DFT (PBEsol) gives FePt (R-3m) (spins alternating (11-20) planes) a density of 15.48 g/cm³ and a mean distance to the nearest neighbour of 2.616 Å. In experiments on FePt (P4/mmm), the density is 15.5 g/cm³ (equiatomic permanent-magnet alloy).
DFT (PBE) gives Ba3ZrRuSnO9 (Amm2) a density of 6.727 g/cm³, a mean distance to the nearest neighbour of 2.213 Å, a lattice constant a of 4.150 Å, a lattice constant b of 5.865 Å, a lattice constant c of 17.58 Å and a mean distance from the Ru site to its 6 nearest neighbours of 2.045 Å.
DFT (PBEsol) predicts that InGaNAs (Cm) has a density of 5.689 g/cm³, a mean distance to the nearest neighbour of 2.139 Å, a lattice constant a of 18.16 Å, a lattice constant b of 3.903 Å, a lattice constant c of 6.900 Å and a β of the conventional cell of 101.7 °.
DFT (PBEsol) gives HfSe2 (hafnium(IV) selenide) (P21/c) a density of 8.335 g/cm³, a mean distance to the nearest neighbour of 2.645 Å, a lattice constant a of 6.241 Å, a lattice constant b of 6.648 Å, a lattice constant c of 6.525 Å and a β of the conventional cell of 97.98 °. As measured, HfSe2 (P-3m1) has a density of 7.46 g/cm³.
PBE+D3(BJ) gives ordered ReS1.5Se0.5 (P3m1) a density of 8.781 g/cm³, a mean distance to the nearest neighbour of 2.414 Å, a lattice constant a of 3.131 Å, a lattice constant c of 12.19 Å and a mean distance from the Re site to its 6 nearest neighbours of 2.434 Å.
DFT (PBE) predicts that ordered Mg0.125Hg0.25Zn0.625Te (P3m1) has a density of 5.798 g/cm³, a mean distance to the nearest neighbour of 2.712 Å, a lattice constant a of 4.461 Å and a mean distance from the Hg site to its 4 nearest neighbours of 2.826 Å.
DFT (PBEsol) predicts that BiAlO3 (R3m) has a density of 7.365 g/cm³, a mean distance to the nearest neighbour of 2.069 Å, a lattice constant a of 3.418 Å, a lattice constant c of 37.97 Å and a mean distance from the Bi site to its first shell of neighbours of 2.306 Å. In experiments on BiAlO3 (perovskite, R3c), the density is 8.201 g/cm³ (from unit-cell volume).
rVV10 gives Cd2FeClBr5 (P3m1) a density of 4.852 g/cm³, a mean distance to the nearest neighbour of 2.738 Å, a lattice constant a of 3.923 Å, a lattice constant c of 18.38 Å and a mean distance from the Cd site to its 6 nearest neighbours of 2.776 Å.
DFT (PBE) predicts that ordered RbSr0.5Ca0.5Br3 (P21/c) has a density of 3.372 g/cm³, a mean distance to the nearest neighbour of 3.065 Å, a lattice constant a of 11.52 Å, a lattice constant b of 7.988 Å, a lattice constant c of 8.327 Å and a β of the conventional cell of 90.07 °.
DFT (PBE) gives rutile palladium difluoride a density of 5.649 g/cm³, a lattice constant a of 4.915 Å, a lattice constant c of 3.515 Å and a mean distance from the Pd site to its 6 nearest neighbours of 2.187 Å. Measurements on PdF2 (P42/mnm) find a density of 5.76 g/cm³ (tetragonal, 298 K) and a = 4.93, c = 3.37 Å (rutile).
DFT (PBEsol) predicts that SbGa3PAs3 (Pm) has a density of 5.357 g/cm³, a mean distance to the nearest neighbour of 2.440 Å, a lattice constant a of 6.743 Å, a lattice constant b of 3.977 Å, a lattice constant c of 6.799 Å and a β of the conventional cell of 94.18 °.
DFT (PBEsol) predicts that ordered CuIn0.5Ga0.5Te2 (I-4) (remark: doubtful) has a density of 6.050 g/cm³.
DFT (PBE) predicts that W6AlSi (Pm-3) has a density of 15.63 g/cm³, a mean distance to the nearest neighbour of 2.553 Å, a lattice constant a of 4.974 Å and a mean distance from the W site to its 14 nearest neighbours of 2.890 Å.
DFT (PBEsol) gives La2ZnZrO6 (Fm-3m) a density of 6.760 g/cm³, a mean distance to the nearest neighbour of 2.170 Å, a lattice constant a of 8.048 Å and a mean distance from the Zr site to its 6 nearest neighbours of 2.025 Å.
DFT (PBEsol) predicts that RuCu2Al (Fm-3m) has a density of 8.435 g/cm³, a mean distance to the nearest neighbour of 2.536 Å, a lattice constant a of 5.857 Å and a mean distance from the Ru site to its 8 nearest neighbours of 2.536 Å.
rev-vdW-DF2 predicts that Hf2Sn2PtS10 (P3m1) has a density of 5.638 g/cm³, a mean distance to the nearest neighbour of 2.534 Å, a lattice constant a of 3.634 Å, a lattice constant c of 28.59 Å and a mean distance from the S site to its 3 nearest neighbours of 2.534 Å.
rVV10 gives SnPbSeTe (Pm) a density of 6.784 g/cm³, a mean distance to the nearest neighbour of 3.052 Å, a lattice constant a of 4.573 Å, a lattice constant b of 4.492 Å, a lattice constant c of 12.69 Å and a β of the conventional cell of 90.76 °.
r2SCAN meta-GGA gives Ni2CoIn3 (Cmmm) a density of 8.471 g/cm³, a mean distance to the nearest neighbour of 2.586 Å, a lattice constant a of 5.148 Å, a lattice constant b of 9.240 Å, a lattice constant c of 4.292 Å and a mean distance from the Co site to its 10 nearest neighbours of 2.616 Å.
DFT (PBEsol) predicts that Na4NiPdAs4 (C2/m) has a density of 4.347 g/cm³, a mean distance to the nearest neighbour of 2.634 Å, a lattice constant a of 13.42 Å, a lattice constant b of 5.858 Å, a lattice constant c of 5.414 Å and a β of the conventional cell of 91.83 °.
DFT (PBEsol) predicts that HfZrTi2S8 (Pmm2) has a density of 3.879 g/cm³, a mean distance to the nearest neighbour of 2.396 Å, a lattice constant a of 3.502 Å, a lattice constant b of 4.907 Å, a lattice constant c of 15.49 Å and a mean distance from the S site to its 2 nearest neighbours of 2.424 Å.
DFT (PBEsol) gives full-Heusler AlTaFe2 a density of 10.63 g/cm³, a mean distance to the nearest neighbour of 2.531 Å, a lattice constant a of 5.845 Å and a mean distance from the Al site to its 8 nearest neighbours of 2.531 Å.
PBE+D3(BJ) predicts that AgGaSeTe (P3m1) has a density of 5.722 g/cm³, a mean distance to the nearest neighbour of 2.603 Å, a lattice constant a of 4.511 Å, a lattice constant c of 12.65 Å and a mean distance from the Ag site to its 4 nearest neighbours of 2.656 Å.
DFT (PBE) predicts that La2Ag3Ni3Al4 (Amm2) has a density of 6.667 g/cm³, a mean distance to the nearest neighbour of 2.644 Å, a lattice constant a of 8.610 Å, a lattice constant b of 5.408 Å, a lattice constant c of 9.473 Å and a mean distance from the Ni site to its first shell of neighbours of 2.663 Å.
DFT (PBE) predicts that baddeleyite titanium(IV) oxide has a density of 4.436 g/cm³, a mean distance to the nearest neighbour of 1.915 Å, a lattice constant a of 4.855 Å, a lattice constant b of 4.909 Å, a lattice constant c of 5.099 Å and a β of the conventional cell of 100.2 °. Measurements on it find a density of 4.72 g/cm³ (akaogiite).